Calculated properties

Crystal & System & Theory & Remark & a$_{iso}$(¹¹⁵In) [MHz] & A$_{min}$(¹¹⁵In) (hyperfine principal value of smallest magnitude) [MHz] & ¹¹⁵In A-tensor principal value (middle by absolute value) [MHz] & ¹¹⁵In hyperfine interaction along the principal axis of strongest coupling [MHz] \\
\hline
amorphous In-Ga-Zn oxide (In:Ga:Zn = 1:1:2) & In atom (neighbours O at 2.09, 2.11, 2.16, 2.20 and 2.21 Å; nearest metal In at 3.03 Å; 6.34 Å from the defect) at an O vacancy holding one H (charge 0; as H on metal; the missing O was bonded to 2 Ga and 1 Zn; nearest metals In at 1.9 Å, Zn at 2.2 Å, Ga at 2.7 Å, In at 3.0 Å and Ga at 3.1 Å) & LAK on r²SCAN geometries & not checked against measurements; a learned potential made the glass; it may ionize in a larger cell; the isotropic part lacks core polarization; this form is never the stable one in HSE06 & 48.6 & 48.1 & 48.1 & 49.5 \\